When K2ThNpO6 (space group Fm-3m) is calculated with DFT-r2SCAN, the formation energy per atom is -3.10 eV/atom.
When CuPO3 (space group #148) is calculated with DFT-r2SCAN, the average electron effective mass is 0.97 m₀.